DFT results

Rb3Ta(O2)4 (rubidium tetraperoxotantalate) (I-42m, #121), electrons in the conduction band; HSE06 with spin–orbit coupling; Seebeck coefficient (1e+18 cm⁻³ doping, 300 K): -585 μV/K; Seebeck coefficient (1e+19 cm⁻³ doping, 300 K): -388 μV/K; Seebeck coefficient (1e+20 cm⁻³ doping, 300 K): -210 μV/K; Seebeck coefficient (1e+21 cm⁻³ doping, 300 K): -93 μV/K
KYTe2 (R-3m); r2SCAN with spin–orbit coupling; intrinsic thermopower at 600 K with a scattering rate proportional to the density of states: 771 μV/K
FeCoZn2 intermetallic (P4mm, #99); r2SCAN with spin–orbit coupling; orbital contribution to the Fe magnetic moment with spins oriented along the c axis: 0.062 μB; iron orbital moment m_orb for S ∥ a: 0.056 μB
MnIn2SeS3 (P1, #1); r2SCAN+rVV10; root mean square displacement (RMSD) of Se along the crystallographic a axis at 298 K: 0.114 angstrom; u_rms(Se) along b at 298 K: 0.121 angstrom; u_rms of Se along c at 298 K: 0.122 angstrom; root mean square displacement (RMSD) of S along the crystallographic a axis at 298 K: 0.121 angstrom; u_rms(S) along b at 298 K: 0.119 angstrom; u_rms of S along c at 298 K: 0.116 angstrom